{"compound": "monoclinic Rb2CeSnS4", "space_group": "P2/m, monoclinic", "method": "r2SCAN+rVV10", "electron density of states mass [m_e]": 25, "effective density of conduction states at 300 K [per cm³]": 3.1e+21, "distance to the next conduction band [eV]": 0.00, "hole mass [m_e]": 1.2, "hole density of states mass [m_e]": 2.1, "effective density of valence states at 300 K [per cm³]": 7.8e+19}